Task: estimate the HSE06 hybrid DFT result for a pair made of a zinc dopant on an aluminum site and a hafnium dopant on an aluminum site in α-aluminium oxide (charge +1, spin 1/2, about C1 symmetry, nucleus: O with 3 Al at 1.82 to 1.94 Å and 1 Zn at 1.92 Å, 3.09 Å from the atom with the most spin) (remark: HSE06, which gave the structure, may spread the hole too far).
Answer: PAW-sphere p spin population of the atom 0.059 electrons